First-principles data

Compound  Space group  Case  observed  Functional  Remark  Result
Mg5AgAuZn5  Pm, No. 6  -1.5% equibiaxial strain in (010)  -  LAK  doubtful: the average over energy may be far from the value at the Fermi level itself, and can even change the other way  electronic density of states near the Fermi level (within about 0.4 eV) 0.295 states/eV per atom
MnPdNi2  Pmmm  on the lattice of MnFeNi2  -  DFT (r2SCAN)  -  electronic density of states near the Fermi level (within about 0.4 eV) 0.896 states/eV per atom; maximum local spin moment 3.338 μ_B
β-disilver telluride  P2_1/c, No. 14  +0.75% equibiaxial strain in (001)  -  DFT (PBEsol)  -  electronic density of states near the Fermi level (within about 0.4 eV) 0.141 states/eV per atom; strain energy per atom 0.639 meV atom⁻¹; mean in-plane stress σ_∥ (positive = tensile) 0.618 GPa
Cu2TeSe  P3m1  -  -  DFT (PBE)  -  electronic density of states near the Fermi level (within about 0.4 eV) 0.394 states/eV per atom
TaPI  P-6m2, No. 187  -  -  optB88-vdW  -  electronic density of states near the Fermi level (within about 0.4 eV) 0.583 states/eV per atom
Hf7ZrC8  C2/m, No. 12  P = 2.5 GPa  -  DFT (PBEsol)  -  electronic density of states near the Fermi level (within about 0.4 eV) 0.146 states/eV per atom
TiSiGe  Pnma  -  -  DFT (PBEsol)  -  electronic density of states near the Fermi level (within about 0.4 eV) 0.575 states/eV per atom
Si8C5Ge3  Cm, No. 8  +2.4% uniaxial deformation along [001]  -  GFN1-xTB (tight binding)  -  electronic density of states near the Fermi level (within about 0.4 eV) 0.085 states/eV per atom
Si3Ge3P8  Pm, No. 6  -  -  WC  -  electronic density of states near the Fermi level (within about 0.4 eV) 0.215 states/eV per atom
Co3NiSi8  I4/mmm, No. 139  (001) plane strained biaxially by +2.25%, remaining dimensions unchanged  -  DFT (PBEsol)  -  electronic density of states near the Fermi level (within about 0.4 eV) 0.284 states/eV per atom; strain energy per atom 15.17 meV atom⁻¹; mean in-plane stress σ_∥ (positive = tensile) 8.298 GPa
SnZrGe2Se8  Pmm2, No. 25  P = 8 GPa  -  optB88-vdW  -  electronic density of states near the Fermi level (within about 0.4 eV) 0.422 states/eV per atom
Cu12Sn3Sb  Pmm2, No. 25  +0.75% equibiaxial strain in (001)  -  DFT (r2SCAN)  -  electronic density of states near the Fermi level (within about 0.4 eV) 0.231 states/eV per atom; mean in-plane stress σ_∥ (positive = tensile) 0.765 GPa
Zr3O  R32, No. 155  -3% uniaxial deformation along [11-20]  -  vdW-DF-cx  -  electronic density of states near the Fermi level (within about 0.4 eV) 0.633 states/eV per atom
LiFe6SnGe3  R3m, No. 160  -1.6% equibiaxial strain in (0001)  -  MS2  -  electronic density of states near the Fermi level (within about 0.4 eV) 0.500 states/eV per atom; spin polarization near E_F -50.30 %; maximum local spin moment 1.663 μ_B
HfVN2  P4/mmm, No. 123  alternating spin-up and spin-down (001) planes  -  DFT (PBEsol)  -  electronic density of states near the Fermi level (within about 0.4 eV) 0.666 states/eV per atom; maximum local spin moment 0.919 μ_B; relative energy vs. FM start -6.98 meV per V atom
TiTa2NbO8  Immm  -  -  optB88-vdW  -  electronic density of states near the Fermi level (within about 0.4 eV) 0.563 states/eV per atom
Ru11Pt  Pmm2, No. 25  -  -  DFT-LDA  -  electronic density of states near the Fermi level (within about 0.4 eV) 0.870 states/eV per atom
YCu4Al8  I4/mmm, No. 139  +3% uniaxial deformation along [110]  -  DFT (PBE)  -  electronic density of states near the Fermi level (within about 0.4 eV) 0.292 states/eV per atom; strain energy per atom 6.495 meV atom⁻¹; uniaxial normal stress (compression negative) 4.453 GPa
B2 MnHg  -  +3% equibiaxial strain in (111)  unstrained MnHg (Pm-3m): ordered moment 3.9 μB (for Mn, neutron diffraction)  r2SCAN+rVV10  -  electronic density of states near the Fermi level (within about 0.4 eV) 0.477 states/eV per atom; maximum local spin moment 4.213 μ_B
lautite (CuAsS)  Pnma  -  -  DFT (PBE)  -  electronic density of states near the Fermi level (within about 0.4 eV) 0.106 states/eV per atom
AgCuAu2Sn2  Cmcm, No. 63  (001) plane strained biaxially by +2.4%, remaining dimensions unchanged  -  DFT (PBE)  -  electronic density of states near the Fermi level (within about 0.4 eV) 0.370 states/eV per atom; mean in-plane stress σ_∥ (positive = tensile) 3.703 GPa
CoNi3Si8  P4/mmm  -  -  DFT (PBE)  -  electronic density of states near the Fermi level (within about 0.4 eV) 0.219 states/eV per atom
Ni7Al2Si2  P-6m2  -  -  DFT (r2SCAN)  -  electronic density of states near the Fermi level (within about 0.4 eV) 0.468 states/eV per atom
bilayer Ruddlesden-Popper Sr3Mo2O7  -  +1% equibiaxial strain in (001)  -  RPBE  -  electronic density of states near the Fermi level (within about 0.4 eV) 0.384 states/eV per atom; mean in-plane stress σ_∥ (positive = tensile) 2.463 GPa
C14 ZrCr2  -  -  -  SCAN  -  electronic density of states near the Fermi level (within about 0.4 eV) 0.897 states/eV per atom
BiRuO3  P4mm, No. 99  -  -  r2SCAN+rVV10  -  electronic density of states near the Fermi level (within about 0.4 eV) 0.472 states/eV per atom
Cu2SSe  P3m1  -3% biaxial strain in the (100) plane, other dimensions held  -  PBE+D3(BJ)  -  electronic density of states near the Fermi level (within about 0.4 eV) 0.333 states/eV per atom
MnFe2Ni9  P4/mmm, No. 123  +1.5% equibiaxial strain in (110)  -  revPBE  -  electronic density of states near the Fermi level (within about 0.4 eV) 0.793 states/eV per atom; spin polarization near E_F -37.80 %; maximum local spin moment 3.233 μ_B
InB2N3  P-6m2, No. 187  in the GaB2N3 lattice  -  rev-vdW-DF2  -  electronic density of states near the Fermi level (within about 0.4 eV) 0.326 states/eV per atom
HfVS4  P-6m2, No. 187  non-spin-polarized  -  DFT (r2SCAN)  -  electronic density of states near the Fermi level (within about 0.4 eV) 0.451 states/eV per atom
Fe6SnGe2Si3  P3m1, No. 156  +3.6% uniaxial deformation along [0001]  -  DFT (PBEsol)  -  electronic density of states near the Fermi level (within about 0.4 eV) 0.838 states/eV per atom; spin polarization near E_F -56.53 %; maximum local spin moment 1.284 μ_B; uniaxial normal stress (compression negative) 7.660 GPa
SnGeTe4  Cmc2_1, No. 36  -  -  r2SCAN+rVV10  -  electronic density of states near the Fermi level (within about 0.4 eV) 0.332 states/eV per atom